Task: estimate the BEEF-vdW result for a Hf_Cd center in wurtz-stannite Ag₂CdS₄Si (1 in 4) (remark: doubtful: it includes the strain energy of another functional's geometry).
Answer: substitutional energy 0.66 eV

Q: What does PBEsol give for a Vac_O× center (site 2 of 2) in BaBiO₃ (barium bismuthate) [R3] (30-atom cell)?
A: The largest host-atom relaxation distance is 1.937 angstrom.

Q: What does LDA give for a Ge_Al center in AgAl₂CuS₄ [I-42m] (1 in 8)?
A: The theoretical HOMO-LUMO gap is 0.000 eV.

Task: estimate the PBEsol result for a Vac_Se× center in a sheet of Br₂PtSe₂ (20-atom cell, from the pure elements).
Answer: energy of formation 2.06 eV

Task: estimate the PET-MAD-S 1.6+D3(BJ) (machine-learned potential) result for Br₂ClI [C2/m].
Answer: compression modulus 11 GPa

Q: What does r2SCAN give for BiInS₂ [P2₁/m]?
A: The separation of the closest pair of atoms is 2.611 angstrom.

Task: estimate the PBEsol result for the (11-20) surface of CaMgAu4In2 [R-3m] (9.5 Å film).
Answer: mean density of states in a window of roughly ±0.2 eV centred on EF 0.335 states/eV per atom

Task: estimate the PBEsol result for Au₅GaSr [I-4m2].
Answer: E_form -0.42 eV/atom